Relaxed structures from a DFT study of Re on Mg's site in MgO (Fm-3m)

They can include metastable forms, forms that only their symmetry keeps from distorting, and reference structures, such as a clean host or a free molecule. Many lattices were held, and may come from another functional. Learned potentials proposed many of the starting structures, and made any amorphous part.

A supercell with the defect (79 Mg, 80 O and 1 Re atoms, charge +3, net moment 2 μB), relaxed in HSE06:
160
Lattice="4.2038 8.4076 -8.4076 8.4076 8.4076 4.2038 8.4076 -8.4076 4.2038" pbc="T T T"
O 6.284 6.325 -6.332
Mg 4.203 6.25 -6.231
Mg 6.359 8.408 -6.232
O 8.414 2.082 -4.205
Mg 10.433 2.18 -4.205
O 2.102 4.204 -4.204
Mg 4.201 4.192 -4.19
O 6.299 4.206 -4.208
Mg 8.392 4.218 -4.206
O 10.53 4.197 -4.207
O 4.203 6.318 -4.204
Mg 6.309 6.299 -4.188
O 8.402 6.307 -4.214
Mg 10.506 6.321 -4.206
O 6.288 8.408 -4.208
Mg 8.418 8.408 -4.197
O 10.504 8.408 -4.211
O 8.402 10.508 -4.214
Mg 10.506 10.494 -4.206
O 10.53 12.618 -4.207
O 12.611 0 -2.179
Mg 6.306 0 -2.102
O 8.422 0 -2.126
O 2.08 2.082 -2.074
Mg 4.215 2.107 -2.106
O 6.306 2.099 -2.102
Mg 8.396 2.107 -2.097
O 10.531 2.082 -2.129
O 14.691 2.082 -2.129
O 4.199 4.199 -2.093
Mg 6.306 4.203 -2.102
O 8.413 4.199 -2.111
Mg 10.505 4.218 -2.097
O 12.609 4.194 -2.121
Mg 14.715 4.218 -2.094
O 6.306 6.305 -2.102
Mg 8.408 6.302 -2.114
O 10.507 6.305 -2.106
Mg 12.609 6.32 -2.099
O 14.71 6.306 -2.098
Mg 6.306 8.408 -2.102
O 8.405 8.408 -2.117
Mg 10.513 8.408 -2.116
O 12.605 8.408 -2.099
Mg 14.698 8.408 -2.108
O 16.827 8.408 -2.078
Mg 8.407 10.513 -2.114
O 10.507 10.51 -2.106
Mg 12.609 10.495 -2.099
O 14.711 10.509 -2.098
Mg 10.504 12.597 -2.097
O 12.609 12.621 -2.122
Mg 14.715 12.597 -2.094
Mg 10.457 0 -2.029
Mg 12.61 2.157 -2.027
Mg 8.409 8.408 -0.076
Mg 6.321 -2.107 0
O 8.418 -2.101 -0.005
Mg 10.505 -2.108 0.017
Re 0 0 0
O 1.954 0 0.001
Mg 4.297 0 0.002
O 6.326 0 -0.004
Mg 8.404 0 0.012
O 10.527 0 -0.002
O 4.198 2.082 0.001
Mg 6.321 2.107 0
O 8.418 2.101 -0.005
Mg 10.505 2.108 0.017
O 12.61 2.09 0
Mg 14.717 2.108 0.015
Mg 2.178 2.18 0.001
Mg 4.219 4.218 0.002
O 6.312 4.206 0.005
Mg 8.41 4.193 -0.014
O 10.509 4.204 0
Mg 12.609 4.215 0.014
O 14.707 4.202 -0.005
Mg 16.8 4.189 -0.002
Mg 18.841 6.228 -0.001
Mg 6.302 6.299 -0.015
O 8.409 6.318 0
Mg 10.514 6.3 -0.017
O 12.601 6.307 0.005
Mg 14.698 6.301 0
O 16.821 6.326 -0.001
O 10.492 8.408 0.002
Mg 12.615 8.408 -0.012
O 14.693 8.408 0.004
Mg 16.723 8.408 -0.002
O 19.065 8.408 -0.001
Mg 10.514 10.515 -0.017
O 12.601 10.508 0.005
Mg 14.698 10.514 0
Mg 12.61 0 0.076
Mg 8.409 6.25 2.027
Mg 10.562 8.407 2.029
O 4.204 -4.204 2.102
Mg 6.304 -4.189 2.094
O 8.41 -4.214 2.122
Mg 10.514 -4.19 2.097
Mg 4.218 -2.106 2.108
O 6.308 -2.101 2.098
Mg 8.41 -2.088 2.099
O 10.512 -2.103 2.106
Mg 12.612 -2.106 2.114
O 4.192 0 2.078
Mg 6.321 0 2.108
O 8.414 0 2.099
Mg 10.506 0 2.116
O 12.614 0 2.117
Mg 4.217 2.106 2.108
O 6.308 2.101 2.098
Mg 8.41 2.088 2.099
O 10.512 2.103 2.106
Mg 12.611 2.106 2.114
O 14.713 2.102 2.102
O 4.204 4.204 2.102
Mg 6.304 4.189 2.094
O 8.41 4.214 2.121
Mg 10.515 4.19 2.098
O 12.606 4.208 2.111
Mg 14.713 4.205 2.102
O 16.82 4.208 2.093
O 6.328 6.325 2.129
O 10.488 6.326 2.129
Mg 12.623 6.301 2.097
O 14.713 6.309 2.102
Mg 16.804 6.301 2.106
O 18.939 6.326 2.074
O 12.597 8.408 2.126
O 8.408 8.408 2.18
O 8.408 -6.454 4.204
O 10.489 -4.21 4.207
Mg 8.408 -4.108 4.204
O 8.408 -2.085 4.204
Mg 10.513 -2.087 4.206
O 12.617 -2.101 4.214
Mg 8.408 0 4.204
O 10.515 0 4.211
Mg 12.601 0 4.197
O 14.731 0 4.208
O 8.408 2.085 4.204
Mg 10.513 2.087 4.206
O 12.617 2.101 4.214
Mg 14.71 2.108 4.188
O 16.816 2.09 4.204
Mg 8.408 4.108 4.204
O 10.489 4.21 4.207
Mg 12.627 4.189 4.206
O 14.72 4.202 4.208
Mg 16.818 4.215 4.19
Mg 10.586 6.228 4.205
O 12.605 6.326 4.205
O 8.408 6.454 4.204
Mg 14.66 0 6.232
Mg 16.816 2.157 6.231
Mg 12.598 -2.106 6.3
Mg 12.598 2.106 6.3
O 14.735 2.082 6.332
